First-principles data

According to PBE0-D3(BJ)//ωB97X-D3(BJ), gaseous SiClBr2 (name: dibromochlorosilyl radical) (remark: not checked against measurements) has a vertical ionization potential of 8.87 eV, an EA_vert of 1.99 eV, an AEA of 2.93 eV and a vertical detachment energy of the anion of 3.67 eV.
According to r2SCAN+rVV10, a freestanding (001)-oriented ZrO2 thin film 4 cation layers thick, cut from the ferroelectric orthorhombic Pca2_1 phase (polar c axis, in-plane lattice parameters relaxed, as-cut surface areas, clean surfaces, faces labeled by the as-cut polarization) (remark: not checked against measurements; the film left that phase as it relaxed, and what it became depends on the search) has a surface excess energy per unit area relative to the parent crystal, averaged over both sides of 1.154 J m-2, a total energy relative to the bulk m-phase (P21/c) of 515.2 meV per cation and a vacuum level difference between the polar faces (positive minus negative) of 0.00 eV.
According to rev-vdW-DF2, cyclo[C(CH2CH3)CH2CH2CHCH](ads) on Ir(111) has a d(C_ads–Ir_surf), shortest of 2.13 Å and a longest intra-adsorbate C-C bond length of 1.54 Å.
At the r2SCAN-D4//ωB97X-D3(BJ) level, the gas-phase dissociation PEt → P + C2H5 (remark: not checked against measurements) shows a dissociation energy at 0 K of 2.52 eV.
At the ωB97M-V//ωB97X-D3(BJ) level, the gas-phase ion-pair formation e⁻ + Hf(NMe2)2(OiPr) → Hf(NMe2)2⁺ + OiPr⁻ + e⁻ (remark: not checked against measurements) shows a thermochemical threshold at 0 K of 9.09 eV.
At the ωB97M-V//ωB97X-D3(BJ) level, the gas-phase dissociative ionization e⁻ + Y(tBu)Cl2 → YCl2 + tBu⁺ + 2 e⁻ (remark: not checked against measurements) shows a thermochemical threshold at 0 K of 9.16 eV.
At the r2SCAN + T-matrix and Boltzmann transport level, an Er-on-Ga substitution in rhombohedral GaInO4Zn (R3m, No. 160) (direction-averaged, ordered cell, neutral charge state, n_def = 1×10^20 cm^-3) (remark: this method missed its lab check; the real, disordered material conducts heat much less well) shows a κL (300 K, defect mass perturbation only) of 22.1 W m⁻¹ K⁻¹ and a κ_lat at room temperature with the defect modeled as a pure force-constant perturbation of 23.1 W m⁻¹ K⁻¹.
According to HSE06 on r2SCAN geometries, an H atom (neighbours Ga at 1.57 Å (which has 4 O); nearest O at 2.29 and 2.64 Å) at an O vacancy holding one H (charge 0; as H on metal; the missing O was bonded to 1 In and 2 Ga; nearest metals In at 1.7 Å, Ga at 1.8 Å, In at 2.7 Å, Ga at 2.8 Å and Ga at 3.3 Å) in a-In–Ga–Zn–O with cation ratio In:Ga:Zn = 1:2:1 (remark: a learned potential made the glass; it may ionize in a larger cell; this form is never the stable one in HSE06) has an integrated s spin density within the atom's PAW sphere of 0.004 electrons.
At the RPBE//rev-vdW-DF2 level, the reaction Ni(CH2CHCH)(Cp)* → Ni(Cp)* + CH2CHCH* on Ni/Si-terminated NiSi(111) shows an activation energy from the adsorbed reactant of 0.26 eV.
At the r2SCAN+rVV10 level, α-PbO2-type TiO2 with 2 Sc and 1 Mo both substituting for Ti per 8 formula units (most stable arrangement identified, P1 cell fully relaxed at 0 GPa) (remark: not checked against measurements; the α-PbO2-type cell's phonons weren't tested) shows an avg. bond distance for Ti of 1.930 Å, an ECN of Ti of 5.3, an avg. bond distance for Mo of 1.873 Å, an ECN of Mo of 5.1, an avg. bond distance for Sc of 2.101 Å and an ECN of Sc of 5.7.
At the r2SCAN ΔSCF on r2SCAN+rVV10 geometries level, a surface Ru atom (bonded to 6 Al and 4 Ru, and to Cl and Mo of the adsorbate; 0.1 Å above the adsorbate-free surface's top heavy atom) beside reacted MoCl5 (split into Cl4Mo (on Al and Ru) and Cl (on Al and Ru)) on RuAl(110) (clean surface) (surface coverage 1.00 nm⁻²) (remark: its lab check passed, but had no case like this; other products may be lower) shows a Ru 3d5/2 BE shift from the substrate signal of 0.10 eV, an initial-state component of the Ru 3d5/2 binding energy shift with respect to the substrate line of 0.13 eV and a relaxation contribution to the Ru 3d5/2 chemical shift with respect to the substrate peak of -0.03 eV.
At the r2SCAN+rVV10 level, the reaction Ru(dmpd)2 → C14H21Ru* + H* (by C-H scission; Ru(dmpd)2 = bis(2,4-dimethylpentadienyl)ruthenium) at a full inhibitor layer of bis(dimethylamino)dimethylsilane (bound by SiMe2(NMe2)2 → SiC6H17N2* + ½ H2; 1.9 per nm²) on bare Ru(0001) (1.57 nm² cell) (remark: the inhibitors move aside, over an unknown barrier) shows a C–H distance of the forming or breaking bond in the activated complex of 1.87 Å, a H–Ru distance of the forming or breaking bond in the activated complex of 2.46 Å and a C–Ru distance of the forming or breaking bond in the activated complex of 3.34 Å.
At the r2SCAN+rVV10 level, Hf0.5Zr0.5O2:La (Pca2₁, 6.25% cation-site substitution, 1.56% of O sites vacant for charge balance) ((001) growth plane, -1% biaxial strain, disorder represented by a single quasi-random Hf15Zr15La2O63 supercell) shows a density (ρ) of 8.206 g/cm³ and an effective frequency of the polar phonons of 303 cm^-1.
According to r2SCAN+rVV10, atomic N adsorbed on bare Ni(111) (coverage 1.20 per nm²) has a sum of the net atomic Bader charges over the adsorbate of -0.85 e, an adsorbate-induced work function change of 0.18 eV and an absolute value of the Hirshfeld magnetic moment on the adsorbate of 0.00 μ_B.
According to rev-vdW-DF2, cubic Cu15Si4 (I-43d, No. 220) has a shortest Cu-Cu interatomic distance of 2.483 Å and a d_min(Cu-Si) of 2.431 Å.
At the HSE06//r2SCAN+rVV10 level, the reaction OH(surface) + HBr(g) → Br(surface) + H2O(g) on hydroxylated monoclinic HfO2(-111), with 2.3 terminal OH and 2.3 bridging OH per nm², after replacing 1.5 OH per nm² by Br (1.31 nm² cell) (remark: not checked against measurements) shows an integral reaction energy at this coverage, averaged from zero coverage of -0.57 eV and an average ΔE of reaction over the coverage range from 0.8 per nm² to the present coverage of -0.63 eV.
At the LAK on r2SCAN geometries level, an In atom (bonded to 6 O; 3.66 Å from the defect) at an O vacancy holding one H (charge +1; as H on metal; the missing O was bonded to 2 In and 2 Zn; nearest metals Zn at 1.9 Å, In at 2.1 Å, In at 2.3 Å, Zn at 2.9 Å and Zn at 3.5 Å) in amorphous indium zinc oxide with an atomic In:Zn ratio of 1:2 (remark: such values missed their lab check, which had only other elements; a learned potential made the glass) shows a ¹¹⁵In quadrupolar coupling constant C_Q of 277 MHz.
At the HSE06-D3//r2SCAN+rVV10 level, AlCl3 adsorbed on amorphous SiO2 with 4.1 OH per nm² (coverage 0.69 per nm², intact) (remark: the same calculation in r2SCAN+rVV10 missed its lab check; one small patch, and a learned potential made the glass; the surface is metastable, as it has a lower form) shows a ΔE_ads relative to ½ Al2Cl6(g) of -1.17 eV.
According to r2SCAN-D4//ωB97X-D3(BJ), dissociative ionization of gaseous AlBr2I into AlBrI + Br⁺ + 2 e⁻ by electron impact (remark: not checked against measurements) has a thermochemical threshold at 0 K of 15.90 eV.
According to LAK on r2SCAN geometries, an O atom (bonded to 3 In; 3.54 Å from the defect) at an O vacancy (charge +2; the missing O was bonded to 2 In and 1 Ga; nearest metals In at 2.1 Å, In at 2.2 Å, Ga at 2.2 Å, In at 3.2 Å and In at 3.9 Å) in a-In–Ga–Zn–O with cation ratio In:Ga:Zn = 4:1:1 (remark: such values missed their lab check; a learned potential made the glass) has a ¹⁷O NMR quadrupolar coupling parameter C_Q of 4.17 MHz.
According to HSE06 on r2SCAN geometries, an O atom (bonded to 3 In and 1 Zn; 3.04 Å from the defect) at an O vacancy holding two H (charge 0; as two H on metals; the missing O was bonded to 2 In and 1 Zn; nearest metals Zn at 1.9 Å, In at 2.0 Å, In at 2.1 Å, In at 3.1 Å and In at 3.4 Å) in amorphous indium zinc oxide with an atomic In:Zn ratio of 1:1 (remark: such values missed their lab check; a learned potential made the glass; includes a lasting rearrangement of the glass; the sign means little, as η is near 1) has a ¹⁷O NMR quadrupolar coupling parameter C_Q of -1.93 MHz.
According to ωB97M-V//ωB97X-D3(BJ), the gas-phase dissociation SnCl2(NH2)⁺ → SnCl2⁺ + NH2 (remark: not checked against measurements) has a 0 K dissociation energy of 3.21 eV.
According to r2SCAN-D4//ωB97X-D3(BJ), the gas-phase dissociative ionization e⁻ + MoCl4(PMe3)2 → MoCl3(PMe3)2 + Cl⁺ + 2 e⁻ (remark: not checked against measurements) has a thermochemical threshold at 0 K of 16.38 eV.
At the DFT-r2SCAN level, Rh at a substitutional site in c-Si (net charge +1 e) shows a Rh self-force constant (same in all directions) of 14.3 eV/Å².
At the r2SCAN-D4//PBE0-D3(BJ) level, the gas-phase reaction W(NtBu)2(NMe2)2 + HF → W(NtBu)2F(NMe2) + HNMe2 (remark: not checked against measurements) shows a ΔrH(298 K) of -59.3 kJ/mol.
According to r2SCAN+rVV10 with HSE06 band edges, a H-on-N substitution in h-BN (P63/mmc, No. 194) (using elemental reference phases for the atomic chemical potentials) (remark: not checked against measurements) has a formation energy (EF = Eg/2) of 6.77 eV and a most stable charge state with the Fermi level at midgap of 0.00 e.
According to transition-state theory on optB88-vdW//r2SCAN+rVV10 (no better than guessing on published processes), the initial uptake of bis(ethylcyclopentadienyl)ruthenium after the inhibitor aniline (100 Pa; a layer with a one-molecule gap in each cell wherever it stays) on bare W(110) against SiOCH (modelled by methylated amorphous SiO2 with 2.8 Si-CH3 and 1.4 OH per nm²) (precursor pressure of 10 Pa) (remark: r2SCAN+rVV10 missed its lab check on sticking probabilities; first steps on ideal surfaces, not a film's selectivity; one patch of a glass that a learned potential made; the limits are for a further step that takes 1 s or no time; the slab may have a lower form; this approach missed its lab check on selectivity; uptake on SiOCH is rough; uptake on W(110) may be too high) has a lower limit of log_10[R_uptake(W(110))/R_uptake(SiOCH)] at 150 °C of 14.4 and an upper limit of the log10 uptake-rate ratio W(110)/SiOCH at 150 °C of 18.1.
According to rev-vdW-DF2, an adlayer of CH on Si-terminated NiSi2(111) (1.15 nm² cell) (remark: not checked against measurements; the surface itself rearranges; lies above a mixture of thinner and denser layers in rev-vdW-DF2) has a ΔEf per adsorbate at 3.5 nm^-2 vs. CH4(g) and H2(g), mean of 1.74 eV.
At the r2SCAN+rVV10 level, w-GaN:Dy with Dy at 4.17% of cation sites (fully relaxed, single Ga46Dy2N48 SQS, single domain) (remark: not checked against measurements) shows an elastic stiffness coefficient c11 (Voigt notation) of 342 GPa, an elastic stiffness coefficient c12 (Voigt notation) of 135 GPa, an elastic stiffness coefficient c13 (Voigt notation) of 105 GPa, an elastic stiffness coefficient c33 (Voigt notation) of 369 GPa and an elastic stiffness coefficient c44 (Voigt notation) of 90 GPa.
At the DFT-HSE06 level, a Si vacancy near the interface of HfO2/SiO2 on Si0.75Ge0.25(001) strained to Si (1.7 Å into the Si0.75Ge0.25 from interface 1, the upper (001) face of Si0.75Ge0.25 against SiO2, at a site bonded to 1 Ge + 3 Si) (remark: one site in one model; one charge is only metastable; a nearby site is lower; a lower state of another sort isn't counted; includes a wider rearrangement of the stack; not converged with the cell's size; an unsure charge correction; this method missed its lab check; includes rebonding) shows a ΔQ between the relaxed geometries of charge states -2 and -4 of 12.4 amu^½ Å.
According to DFT-r2SCAN, an O atom (bonded to 1 In and 3 Zn; to 2 In and 1 Zn without the defect; 2.61 Å from the defect) at interstitial H (charge -1; as H on metal; nearest metals In at 1.7 Å, In at 2.1 Å, Zn at 2.9 Å, Ga at 3.0 Å and In at 3.1 Å) in a-In–Ga–Zn–O with cation ratio In:Ga:Zn = 4:2:3 (remark: such values missed their lab check; a learned potential made the glass; usually not the lowest form at this charge; the sign means little, as η is near 1) has a ¹⁷O NMR quadrupolar coupling parameter C_Q of 3.85 MHz and a quadrupolar asymmetry parameter ηQ of 0.95.
According to r2SCAN+rVV10, α-PbO2-type TiO2 with 2 In for Ti and 1 Mo for Ti in 8 formula units (lowest arrangement found, stress-free, space group P1) (remark: not checked against measurements; the α-PbO2-type cell's phonons weren't tested) has an avg. bond distance for Ti of 1.926 Å, an ECN of Ti of 5.2, an avg. bond distance for Mo of 1.875 Å, an ECN of Mo of 5.2, an avg. bond distance for In of 2.153 Å and an ECN of In of 5.8.